First-principles data

1. amorphous In-Ga-Zn oxide (In:Ga:Zn = 4:1:1), In atom (bonded to 6 O; to 7 O without the defect; 2.60 Å from the defect) at an O vacancy holding two H (charge +2; as one H on metal and a hydroxyl; the missing O was bonded to 3 In and 1 Zn; nearest metals In at 2.1 Å, In at 2.3 Å, Zn at 2.3 Å, In at 2.6 Å and Ga at 3.3 Å): HSE06 on r²SCAN geometries (remark: such values missed their lab check, which had only other elements; a learned potential made the glass) C_Q(¹¹⁵In) -240 MHz
2. CoCp2 adsorbed on Co/Si-terminated CoSi(100) precovered with 2.6 N(CH3)2 per nm², in-plane cell area 1.56 nm²: rev-vdW-DF2 shortest adsorbate-to-substrate C–Co bond distance 2.19 angstrom, maximum Co-C bond length within the adsorbate 2.19 angstrom, d$_{max}$(C-C) within the adsorbate 1.46 angstrom